Calculated properties

Task: estimate the r²SCAN result for FeCo3B4 (Pm) (remark: the magnetic order is undecided).
Answer: site magnetic moment (max.) 1.68 μ_B, saturation magnetization 0.196 T, absolute DOS spin polarization at EF 52 % and min(E_non-FM) − EFM 0.0 meV per magnetic atom

Task: estimate the HSE result for Hg2Cd2ZnSe5 (I-4m2).
Answer: calculated minimum vertical gap between the valence and conduction bands 0.78 eV

Task: estimate the HSE result for CuCdGaS3 (Cm).
Answer: calculated bandgap energy 1.5 eV

Task: estimate the r2SCAN+DMFT at 600 K with a fixed double counting result for MnIr5 (C2/m) (double counting: fixed, bands: r2scan, kelvin: 600).
Answer: magnetic-ion character at the poorer band edge in DMFT, set to 0 if gapless or if a wide band determines the gap 0.00 %

Q: What does HSE give for Sm4Si2O7S3 (I41/amd)?
A: The theoretical density is 5.89 g/cm^3 and the formation energy ΔEcp relative to the most competing phases is -8 meV per atom.
Measurements on it find a density of 5.891 g/cm³ (single crystal, calculated from the X-ray cell).

Q: What does r2SCAN+rVV10 give for the BaPtAs2 (0 6 1) surface (Cmcm)?
A: The surface energy γ is 0.8 J/m^2.

Q: What does GGA-PBEsol give for Fe5CoGa2 (Pbam)?
A: The rigidity modulus is 71 GPa and the elastic modulus is 191 GPa.

Task: estimate the r²SCAN result for ZnSc3N2 (P63/mmc).
Answer: rigidity modulus 63.3 GPa and elastic modulus 162 GPa

Task: estimate the r²SCAN result for Ti3V2Mn3 (R3m) (remark: the magnetic order is undecided).
Answer: site magnetic moment (max.) 2.67 μ_B, saturation magnetization 0.00 T and absolute DOS spin polarization at EF 0.00 %

Task: estimate the HSE06 with spin-orbit coupling result for AgAlSnS4 (I-4).
Answer: calculated bandgap energy 2.7 eV

Task: estimate the r²SCAN result for Ca2As3 (P2/c).
Answer: formation enthalpy -1.0 eV atom⁻¹

Task: estimate the r²SCAN result for AgZn2GaS4 (I-42m).
Answer: B0 74 GPa

Task: estimate the r²SCAN result for Ba2O(SO4) (C2/m).
Answer: average volume per atom 18 Å³ per atom

Q: What does HSE give for Sr2Mn2O5 (Pbam)?
A: The calculated minimum vertical gap between the valence and conduction bands is 3.15 eV.

Task: estimate the r²SCAN result for BaSr2(PO4)2 (R-3m).
Answer: rigidity modulus 44 GPa and elastic modulus 115 GPa

Task: estimate the r²SCAN result for the (111) surface of fluorite-type PtAl2 (Fm-3m).
Answer: surface energy γ 1.3 J/m^2

Task: estimate the GGA-PBEsol result for the (11-1) surface of TiV5 (C2/m).
Answer: surface energy γ 2.6 J/m^2

Task: estimate the r²SCAN result for the MnCu2Ag (3 3 1) surface (Fm-3m).
Answer: surface energy γ 1.5 J/m^2

Q: What does r²SCAN give for the (211) surface of Al2GeTe (I-42d)?
A: The surface energy γ is 0.7 J/m^2.

Q: What does r2SCAN+rVV10 give for the anticotunnite sodium monosulfide (2 1 0) surface?
A: The surface energy γ is 0.6 J/m^2.

Q: What does r²SCAN give for MnNi2 (I41/amd)?
A: The theoretical density is 8.29 g/cm^3, the formation energy ΔEcp relative to the most competing phases is 40 meV per atom, the E_coh per atom is 4.37 eV atom⁻¹ and the electronic DOS g(EF) is 0.51 per eV per atom.

Q: What does HSE give for half-Heusler ZrCoSb?
A: The calculated minimum vertical gap between the valence and conduction bands is 2.53 eV.

Q: What does r²SCAN give for ThFeAl4 (Cmcm)?
A: The formation enthalpy is -0.3 eV atom⁻¹.

Q: What does r2SCAN+rVV10 give for the HfTi2N4 (0 0 1) surface (Cmcm)?
A: The surface energy γ is 2.0 J/m^2.